## Co2Ni2GeSi3 (Fmm2), (110) surface, 8.8 Å film
DFT-PBEsol results
total magnetic moment per atom: 0.00 μ_B/atom

## RuCo2Ni2 (C2/m), (100) surface, 10.8 Å film
AM05 results
total magnetic moment per atom: 0.85 μ_B/atom

## cubic NpB12 (neptunium dodecaboride) (Fm-3m, no. 225)
HSE12s results
total magnetic moment per atom: 0.24 μ_B/atom

## hexagonal HgCoZr (P-62m, no. 189)
OFR2 results
remark: doubtful
total magnetic moment per atom: 0.11 μ_B/atom

## trigonal CoSrSeO6(11-20) (P312, no. 149), 9.7 Å slab
HISS results
total magnetic moment per atom: 0.22 μ_B/atom

## monoclinic Cu6Ag6Ru3Co (Pm, no. 6)
DFT-PBEsol results
total magnetic moment per atom: 0.12 μ_B/atom

## rhombohedral Ga2LuCeO6 (R32, no. 155)
DFT-PBEsol results
total magnetic moment per atom: 0.10 μ_B/atom

## cubic GaCoFeTi(110) (F-43m, no. 216), 6.1 Å slab
DFT-r2SCAN results
remark: doubtful
total magnetic moment per atom: 0.60 μ_B/atom

## tetragonal Ni2PtRh(100) (I-4m2, no. 119), 3.6 Å slab
DFT-r2SCAN results
total magnetic moment per atom: 0.92 μ_B/atom

## AuPd8Fe2, slab model of the (001) surface, thickness: approx. 12 Å, indexing: ordered cell
HSE12s results
total magnetic moment per atom: 0.85 μ_B/atom

## orthorhombic Ni5Ge(010) (Cmmm, no. 65), 5.2 Å slab
PBEsol+SOC results
total magnetic moment per atom: 0.23 μ_B/atom

## ScMnPt2 (I4/mmm)
DFT-PBEsol results
total magnetic moment per atom: 1.05 μ_B/atom

## Cr2B, (010) film, about 7 Å thick, with Mn for the outermost Cr
DFT-r2SCAN results
remark: doubtful
total magnetic moment per atom: 0.46 μ_B/atom

## tetragonal Cr2As(100) (P4/nmm, no. 129), 10.5 Å slab
DFT-PBEsol results
remark: doubtful
total magnetic moment per atom: 0.49 μ_B/atom

## BaCuCrTe3 (P21/m)
PBEsol+SOC results
total magnetic moment per atom: 0.50 μ_B/atom

## monoclinic Nb2Fe2O7(010) (C2/m, no. 12), 4.0 Å slab
DFT-r2SCAN results
total magnetic moment per atom: 0.73 μ_B/atom

## Heusler InCu2Mn
DFT-PBEsol results
total magnetic moment per atom: 0.91 μ_B/atom
expt.: saturation moment per atom = 0.988 μB (L21, spontaneous magnetisation at 4.2 or 5 K)

## rhombohedral Ni3Co3W2(10-10) (R32, no. 155), 3.9 Å slab
WC results
total magnetic moment per atom: 0.45 μ_B/atom

## ScNi2B2C (scandium nickel borocarbide), slab model of the (100) surface, about 8 Å thick, orientation given in the ordered crystal's axes, with copper in place of the outermost nickel
DFT-HSE06 results
total magnetic moment per atom: 0.05 μ_B/atom

## rhombohedral Co3Fe4 (R-3m, no. 166)
HSEsol results
total magnetic moment per atom: 2.51 μ_B/atom

## trigonal NiRe2O8 (nickel perrhenate) (P-3m1, no. 164), nanosheet, thickness of 2 layers
r²SCAN+rVV10 results
total magnetic moment per atom: 0.18 μ_B/atom

## GdFeO3-type VYO3(001), 5.2 Å slab
DFT-PBEsol results
total magnetic moment per atom: 0.40 μ_B/atom

## Fe2Co2Ni (I4mm), (100) surface, 6.1 Å film
HSEsol results
remark: doubtful: the run may have ended in a false, metastable or unconverged electronic or spin state
total magnetic moment per atom: 2.18 μ_B/atom

## tetragonal IrCrTiHf (I4/mmm, no. 139)
WC results
total magnetic moment per atom: 0.19 μ_B/atom